DFT results

Compound & Space group & System & Theory & Remark & Result \\
\hline
a-In–Ga–Zn–O with cation ratio In:Ga:Zn = 2:3:1 & - & O atom (neighbours Ga at 1.80 Å (which has 4 O), Ga at 1.89 Å (4 O), Zn at 2.14 Å (5 O)), quenched structure 7, no defects, broadening of 1 eV, energy axis shifted so the ZnO peak matches experiment & r2SCAN with a full core hole & not checked against measurements; a learned potential made the glass & peak cross-section of the O K-edge absorption (1st of 3 peaks) 1.28 Mb; peak cross-section of the O K-edge absorption (2nd of 3 peaks) 0.99 Mb; peak cross-section of the O K-edge absorption (3rd of 3 peaks) 0.40 Mb \\
ordered Hf$_{0.5}$Zr$_{0.5}$O$_2$ & Pc, no. 7 & F dopant on an O site complexed with an Al dopant on a Hf site, polar orthorhombic phase, Hf and Zr in alternate (001) planes, charge -1, spin 1/2, on the O site with 2 Hf and 1 Zr at a mean 2.11 Å, about C1 symmetry, nucleus: Zr with 6 O at 2.05 to 2.25 Å and 1 F at 2.56 Å, with the most spin & HSE06 & not checked against measurements & quadrupole coupling eQVzz/h of ⁹¹Zr -55.7 MHz; field-gradient asymmetry η 0.64 \\
clean (110) surface of InP & - & etch step *In + *PH2 + HBr(g) → *In-Br + PH3(g) (HBr turning PH2 into PH3; once the site has reacted with 2 HBr), 1.47 nm² supercell & RPBE//r2SCAN+rVV10 & not checked against measurements; the reference surface relaxed to a lower form & adsorption energy before reaction (negative if bound) 0.19 eV; reaction energy (from the separated reactants to the separated products) -0.65 eV; reaction energy (from the separated reactants to the adsorbed products, before desorption) -1.14 eV \\
α-cristobalite SiO$_2$(101) surface with a single-silanol density of 4.9 nm⁻² & - & reaction O-Zr(NMe2)3* + O → O-Zr(NMe2)2(NMeCH2)* + OH (hydrogen abstraction by a radical; following O-H* + Zr(NMe2)4 → O-Zr(NMe2)3* + HNMe2; the grafted Zr is bonded to one O and one OH of the surface), 1.63 nm² supercell & ωB97M-V//r2SCAN+rVV10 & not checked against measurements; the starting surface has a lower form & reaction energy (from the separated reactants to the separated products, at the best site found) -0.63 eV \\
amorphous Ga-Zn oxide (Ga:Zn = 2:1) & - & Zn atom (with a share of the trapped electrons; neighbours O at 1.98, 2.04 and 2.09 Å; nearest metal Ga at 2.35 Å; 1.25 Å from the defect) at an O vacancy with one H 4.1 Å away (charge -1; as H on metal; the missing O was bonded to 2 Ga and 1 Zn; the metals nearest to the vacant site are Zn at 1.3 Å, Ga at 1.4 Å, Ga at 2.5 Å, Ga at 3.3 Å and Ga at 3.7 Å) & LAK on r2SCAN geometries & such values missed their lab check; a learned potential made the glass; metals trap two of the electrons; includes a lasting rearrangement of the glass & quadrupole coupling C_Q of ⁶⁷Zn -26.1 MHz; field-gradient asymmetry η 0.35 \\
CH$_3$OH* dissociation into CH$_3$* and OH* on Ir(100) & - & - & harmonic transition-state theory on RPBE//rev-vdW-DF2 & - & log10 of the forward rate constant in s⁻¹ (200 °C) -3.6; log10 of the forward rate constant in s⁻¹ (300 °C) -0.6; log10 of the forward rate constant in s⁻¹ (400 °C) 1.5; log10 of the backward rate constant in s⁻¹ (300 °C, per site at unit coverages) -4.4; log10 of the reaction probability per collision from the gas (300 °C) -16.2 \\
regular Al–O bond, near-interface, Al$_2$O$_3$ on GaN(0001) & - & 1.1 Å into the amorphous Al2O3 from interface 2, the N face, (000-1), of GaN against Al2O3, total charge 0, reaction: Al-O + H2 → Al-H + H-O & r2SCAN+rVV10 & one path at one site in one model; not checked against measurements & forward barrier 1.77 eV; reverse barrier 0.32 eV; reaction energy (final less initial state) 1.45 eV \\
adsorbate-free Pt (111) facet & - & adsorbed atomic O, θ = 0.94 nm⁻² & r2SCAN on r2SCAN+rVV10 geometries & - & work function with the adsorbate 5.83 eV \\
reaction MoH2Cp2* → MoHCp2* + H* on Mo(110) precovered with 6.8 O per nm² & - & supercell area of 1.75 nm² & optB88-vdW//rev-vdW-DF2 & the same calculation in rev-vdW-DF2 missed its lab check on clean surfaces' barriers & energy of the transition state less that on the clean surface, both relative to the gas 0.69 eV \\
wurtzite GaN & - & interstitial Be atom complexed with a B dopant on a Ga site, charge +2, Cs symmetry, local vibrational mode: the 9th highest of 13, in a phonon gap & r2SCAN & - & share of the mode's kinetic energy (on the defect's B) 0.02; share of the mode's kinetic energy (on a Ga 2.45 Å from the defect's Be) 0.02 \\
TiSi & Pnma & Ca on Ti's site, rich limits set by the pure elements or spontaneous vacancies, ignoring other compounds & RPBE on r2SCAN geometries & not checked against measurements & solution energy (Ti-rich, Ca from bulk Ca) 2.36 eV; solution energy (Si-rich, Ca from bulk Ca) 0.88 eV \\
bare In$_{0.5}$Ga$_{0.5}$As(110) slab & - & etch step NF3(g) → F (on 1 In) + NF2 (on 1 As) (NF3 breaking its N-F bond), cell area 1.46 nm² & r2SCAN+rVV10 & the alloy is an ordered stand-in & change in the cell's outward dipole (at the transition state, from the surface before the step) 0.08 e Å; change in the cell's outward dipole (with the products adsorbed, from the surface before the step) -0.38 e Å \\